crystal & space group & case & theory & DOS within ~0.2 eV of E$_{F}$ [states/eV per atom] \\
\hline
TaNiSi(11$\bar{2}$0) & R$\bar{3}$m, no. 166 & slab thickness = 7.7 Å & HSE12s & 0.504 \\